## InGeSe [R-3m, #166], temperature: 600, bands: hse06, carriers: holes, doping: 19
strained cells' stresses (r2SCAN) results
longitudinal modulus used as AMSET input: 46 GPa

## MgCd<sub>2</sub>Se<sub>3</sub> [Imm2, #44]
strained cells' stresses (r2SCAN+rVV10) results
longitudinal modulus used as AMSET input: 73 GPa